DFT results

Task: estimate the r²SCAN result for ZrTiAgAu (space group P4mm).
Answer: shortest Ti–Ag distance 2.81 Å and shortest Zr–Au distance 2.87 Å

Task: estimate the r²SCAN result for tetragonal Mg2FeRh4Sn (space group P4/mmm, #123).
Answer: shortest Fe–Rh distance 2.64 Å, shortest Mg–Rh distance 2.64 Å and shortest Rh–Sn distance 2.70 Å

Task: estimate the r²SCAN+rVV10 result for monoclinic KSr2LaTe4 (space group P2/m, #10).
Answer: shortest La–Te distance 3.23 Å, shortest Sr–Te distance 3.27 Å and shortest K–Te distance 3.35 Å

Q: What does r²SCAN give for orthorhombic ordered Pt2Ga0.5Al0.5 (space group Cmcm, #63)?
A: The shortest Pt–Al distance is 2.54 Å and the shortest Pt–Ga distance is 2.65 Å.

Task: estimate the r²SCAN+U result for ZnNiFeF6 (space group P42nm).
Answer: shortest Ni–F distance 1.99 Å, shortest Zn–F distance 2.00 Å and shortest Fe–F distance 2.03 Å

Q: What does r²SCAN+rVV10 give for orthorhombic TaRhSe4 (space group Pmn21, #31)?
A: The shortest Ta–Se distance is 2.44 Å and the shortest Rh–Se distance is 2.48 Å.

Q: What does r²SCAN give for BaYPd2P2 (space group P-3m1)?
A: The shortest Pd–P distance is 2.42 Å, the shortest Y–P distance is 3.04 Å and the shortest Ba–Pd distance is 3.39 Å.

Task: estimate the r²SCAN result for Ti2Mn2CoRhSi2 (space group P-4m2).
Answer: shortest Mn–Si distance 2.48 Å, shortest Ti–Co distance 2.48 Å, shortest Ti–Mn distance 2.48 Å and shortest Rh–Si distance 2.52 Å

Q: What does r²SCAN give for monoclinic Pb2PaVO6 (space group P21/c, #14)?
A: The shortest V–O distance is 2.00 Å, the shortest Pa–O distance is 2.16 Å and the shortest Pb–O distance is 2.45 Å.

Q: What does r²SCAN+U give for monoclinic Li3Mg2WO6 (space group C2/m, #12)?
A: The shortest W–O distance is 1.92 Å, the shortest Mg–O distance is 2.07 Å and the shortest Li–O distance is 2.10 Å.

Task: estimate the r²SCAN+rVV10 result for CH5FO4PSc (space group P212121).
Answer: shortest H–O distance 0.97 Å, shortest H–C distance 1.09 Å, shortest P–O distance 1.53 Å and shortest Sc–F distance 2.02 Å

Q: What does r²SCAN+U give for monoclinic TlCrP2O7 (space group P21/c, #14)?
A: The shortest P–O distance is 1.49 Å, the shortest Cr–O distance is 1.94 Å and the shortest Tl–O distance is 2.81 Å.